DFT results

1. bare Cu(111), reaction Ru(EtCp)2 → Ru(EtCp)* + EtCp* (Ru(EtCp)2 = bis(ethylcyclopentadienyl)ruthenium) at a full inhibitor layer of benzenethiol (bound by PhSH → C6H5S* + ½ H2; 5.4 per nm²), 1.48 nm² cell, gas at 10 Pa: transition-state theory on r2SCAN+rVV10 (remark: not checked against measurements; a surface atom is drawn up, over an unknown barrier; from a constrained structure, not a true saddle; with estimated vibrations) Arrhenius activation energy E_a with the adsorbed state as initial state, T = 250 °C 3.97 eV, log10(A / s⁻¹) for the reaction from the adsorbed state at 250 °C 13.9, lg(k/s⁻¹) for the reaction starting from the adsorbed state, 250 °C -24.4, log10 of the reaction probability at 250 °C -37.8
2. reaction BH2(OH2)(g) + e⁻ → BH(OH2)⁺(g) + H⁻(g) + e⁻: CCSD(T)//ωB97X-D3(BJ) (remark: not checked against measurements; the neutral has a lower form) thermochemical onset at 0 K 9.68 eV
3. gas-phase electron-impact dissociative ionization IrH(PF3)4 + e⁻ → H⁺ + Ir(PF3)4 + 2e⁻: ωB97M-V//ωB97X-D3(BJ) (remark: not checked against measurements) thermochemical onset at 0 K 17.10 eV
4. amorphous 1:3:6 indium-gallium-zinc oxide, Zn atom (bonded to 4 O at 1.90 to 2.07 Å), pristine, quenched model 4: r2SCAN with semicore states (remark: such values missed their lab check; a learned potential made the glass; the sign means little, as η is near 1) ⁶⁷Zn quadrupolar coupling constant C_Q 20.9 MHz
5. fluorinated w-ZnO(10-10) (11.9 F/nm²), ligand transfer F* + Sn(acac)2 → acac* + SnF(acac), which hands acac to a top Zn atom (originally bonded to 4 F and 1 O), surface area of 1.34 nm² per cell: RPBE//r2SCAN+rVV10 (remark: not checked against measurements; the product has a lower form; the surface is metastable, as it has a lower form) energy of the separated products relative to the separated reactants 0.68 eV, desorption energy of the product molecule -0.26 eV
6. the reaction CH2C(CH2)N* → CH2CN* + CH2* on Ni/Si-terminated NiSi(111): harmonic transition-state theory on RPBE//rev-vdW-DF2 (remark: the surface itself rearranges) log₁₀ of the forward rate constant k_f (s⁻¹) at 200 °C -7.6, log₁₀ of the forward rate constant k_f (s⁻¹) at 300 °C -4.0, log₁₀ of the forward rate constant k_f (s⁻¹) at 400 °C -1.4, log10 of the reverse rate constant in s⁻¹ at 300 °C, per site at unit coverages -1.4
7. Cl substituting for Al at the Σ3 (111)[1-10] symmetric tilt grain boundary in IrAl with the CsCl structure, most open Al substitutional site, solute coverage 1/0.62 nm⁻²: r2SCAN meta-GGA (remark: not checked against measurements) solute binding energy relative to a substitutional site in bulk IrAl, negative if bound -2.12 eV
8. Zr2TlC MAX phase, r2SCAN-relaxed structure: r2SCAN meta-GGA mean Fermi velocity v_F 6.67 ×10⁵ m/s
9. a-In-Ga-O (cation ratio In:Ga = 1:5), O atom (bonded to 3 Ga; 3.85 Å from the defect) at interstitial H (charge -1; as a hydroxyl; nearest metals Ga at 2.3 Å, Ga at 2.4 Å, In at 2.6 Å, Ga at 2.8 Å and Ga at 3.0 Å): HSE06 on r2SCAN geometries (remark: such values missed their lab check; a learned potential made the glass; metals trap two of the electrons, and in HSE06 such forms are almost never as stable as charge +1) C_Q (e²qQ/h) of ¹⁷O 5.11 MHz
10. the first transition state in the aqueous cleavage of the Si-O bond of SiH2(OH)-OSiH3 (a cluster model of hydrogen silsesquioxane) by water, 3 further explicit waters, in pure water, associative path; at this point: Si-O forms and 2 H transfers: ωB97M-V/SMD//B3LYP-D4 Wiberg bond order between the central Si and the leaving O 0.53, IAO-derived charge of the silicon center 1.36 e, q_IAO(leaving O) -1.06 e, Wiberg index of the developing Si···O bond 0.50
11. aqueous species Bi(NH3)6(H2O)³⁺, capped octahedral, singlet: ωB97M-V/SMD//B3LYP-D4 with no outer waters HOMO eigenvalue -9.656 eV, E(LUMO) (may correspond to a diffuse state) 0.560 eV, implicit-solvent free energy of solvation -1676.7 kJ/mol, electric dipole moment with respect to the center of mass 4.37 D
12. 180° polarization domain wall on the (010) plane of orthorhombic HfO2 (space group No. 29, Pca2_1), with the tetragonal pattern reversed and the polar layers in register, which is locally Pbca, strained across the polar axis by +3% along a and 0% along b: r2SCAN+rVV10 (remark: not checked against measurements) DW energy 5.2 mJ/m², barrier for rigid one-step wall motion, O staying in its cation tetrahedron 747.7 mJ/m², critical field for rigid domain-wall motion at 0 K with oxygen remaining in its cation tetrahedron 47 MV/cm, polarisation change across the wall, with oxygen remaining in its cation tetrahedron 94.1 μC cm⁻², excess thickness due to the domain wall -5 pm
13. amorphous 1:2:1 indium-gallium-zinc oxide, O atom (bonded to 1 In, 2 Ga and 1 Zn; 3.87 Å from the defect) at an O vacancy (charge +2; the missing O was bonded to 1 In, 1 Ga and 1 Zn; nearest metals Zn at 2.1 Å, Ga at 2.7 Å, In at 2.9 Å, Zn at 3.4 Å and Ga at 3.5 Å): r2SCAN meta-GGA (remark: such values missed their lab check; a learned potential made the glass; includes a lasting rearrangement of the glass) C_Q (e²qQ/h) of ¹⁷O 4.71 MHz, EFG asymmetry parameter η 0.39
14. amorphous 4:2:3 indium-gallium-zinc oxide, O atom (bonded to 4 In; 2.99 Å from the defect) at an O vacancy (charge 0; the missing O was bonded to 3 In and 1 Zn; nearest metals In at 1.8 Å, Zn at 1.8 Å, In at 2.5 Å, In at 3.1 Å and Zn at 3.6 Å): LAK on r2SCAN geometries (remark: such values missed their lab check; a learned potential made the glass) C_Q (e²qQ/h) of ¹⁷O -3.04 MHz
15. gaseous SiPhF3, name: trifluoro(phenyl)silane: ωB97M-V//ωB97X-D3(BJ) (remark: not checked against measurements) vertical ionization energy 9.76 eV, IE_ad 9.44 eV
16. S_Se in free-standing puckered monolayer SnSe: HSE06 hybrid DFT (remark: the defect holds the carrier little better than the perfect sheet does; such values missed their lab check) (0/2−) transition level above the valence band 1.82 eV, (0/2−) transition level below the conduction band -0.22 eV, position of the 0/-2 defect transition level relative to E_vac -2.95 eV
17. clean (2×4)-reconstructed (001) surface of InP with mixed dimers, reaction Zn(CH3)2(g) → ZnCH3* + CH3* (dissociative adsorption; ZnCH3 goes to the P atom and CH3 to the In atom) at the two atoms of one dimer (bare In and bare P), A = 2.77 nm² per surface cell: ωB97M-V//r2SCAN+rVV10 (remark: not checked against measurements) adsorption energy prior to reaction, negative for binding -0.59 eV, reaction energy with the separated reactants as the zero of energy, to the product -1.19 eV
18. adsorbate-free cubic-phase TaN(100) with structural distortion, surface Ta atom (bonded to 5 N, and to O of the adsorbate; 0.6 Å below the adsorbate-free surface's top heavy atom; one of 2 alike) beside intact adsorbed HCOOH, surface coverage 0.65 nm⁻²: PBEsol ΔSCF on r2SCAN+rVV10 geometries (remark: its lab check passed, but had no case like this; the thin slab distorts; the surface is metastable, as it has a lower form; the slab is probably too thin, so it may be 0.4 eV off; its calibration, in a metal, may not carry over; at best metastable, as a reacted form is lower) tantalum 4f7/2 electron binding energy below the Fermi level after calibration against a single experimental peak 23.71 eV
19. amorphous 3:1:2 indium-gallium-zinc oxide, O atom (bonded to 2 In and 2 Zn; 2.98 Å from the defect) at interstitial H (charge -1; as H on metal; nearest metals In at 1.8 Å, In at 2.0 Å, In at 2.8 Å, In at 3.0 Å and In at 3.4 Å): r2SCAN meta-GGA (remark: not checked against measurements; a learned potential made the glass; usually not the lowest form at this charge; includes a lasting rearrangement of the glass; without the cell's charged background, about 0.2 eV higher per unit of positive charge; with the core hole its sign may differ) initial-state contribution to the O 1s binding energy shift from the average over O atoms in the defect-free film 0.14 eV, O 1s BE shift (initial state only, same atom, defective minus pristine) 0.07 eV
20. an isolated pair of neutral O and P atoms, lowest electronic state found, classical scattering by the repulsive part of the potential, by centre-of-mass energy: scalar-relativistic ωB97M-V (remark: not checked against measurements) momentum transfer cross-section σ_mt at a collision energy of 100 eV 2.01 Å², momentum transfer cross-section σ_mt at a collision energy of 300 eV 1.13 Å², momentum transfer cross-section σ_mt at a collision energy of 1000 eV 0.463 Å², momentum transfer cross-section σ_mt at a collision energy of 3000 eV 0.184 Å²
21. ring-to-chain isomerization of adsorbed C6 on Ru(10-15), chain-C6: a chain of bare carbon atoms, ring-C6: a ring of bare carbon atoms: r2SCAN+rVV10//rev-vdW-DF2 (remark: the same calculation in rev-vdW-DF2 missed its lab check) transition-state energy relative to the adsorbed reactant 0.38 eV
22. electron-attachment-induced fragmentation of vapor-phase SiHFCl2 into SiFCl2⁻ and neutral H: PBE0-D3(BJ)//ωB97X-D3(BJ) (remark: not checked against measurements) thermochemical onset at 0 K 1.12 eV
23. bixbyite Sc2O3, substitutional zirconium on the scandium site, site 8a, first coordination shell 6 × O, average site–O distance 2.12 Å: DD-RSH-CAM shortest Zr–O bond length, q = +1 2.09 Å, Zr displacement from the ideal lattice site, charge state +1 0.00 Å, shortest Zr–O bond length, q = 0 2.13 Å, Zr displacement from the ideal lattice site, charge state 0 0.13 Å, shortest Zr–O bond length, q = -1 2.09 Å, Zr displacement from the ideal lattice site, charge state -1 0.28 Å
24. bare amorphous InGaZnO4, surface O atom (bonded to H, Zn, In and Ga; donating an H bond to O; 1.9 Å below the adsorbate-free surface's top heavy atom) beside reacted H2O (split into OH (on Ga and In) and H (on O)), coverage 0.86 per nm²: PBEsol ΔSCF on r2SCAN+rVV10 geometries (remark: its lab check passed, but had no case like this; one small patch, and a learned potential made the glass; other products may be lower) O 1s core-level binding energy (CLBE, from the surface's pre-adsorption vacuum level, aligned to one measured peak) 537.45 eV, O 1s chemical shift referenced to the substrate's own O 1s line 1.37 eV